Simulation summary

Within RPBE//rev-vdW-DF2, the decomposition of adsorbed SiI3N(C(CH3)(NCH3))(CH3) to adsorbed N,N'-dimethylacetamidinate and adsorbed SiI3 over Si-terminated NiSi2(111) (Me-amd: N,N'-dimethylacetamidinate) (remark: only an estimate, as no saddle converged) is found to have an apparent activation energy relative to the gas-phase reactant of 1.12 eV.